Compound; Symmetry; Method; Shear modulus [GPa]; Young's modulus [GPa]
scandium copper silicide (ScCu6Si2); P4/mmm, #123; DFT-r2SCAN; 48; 129
Ba2As2S5; Pca2_1, #29; r2SCAN+rVV10; 17; 44
Zr8C5; R-3m; DFT-r2SCAN; 101; 250
Ag2PdF4; I4/mmm; r2SCAN+rVV10; 9; 25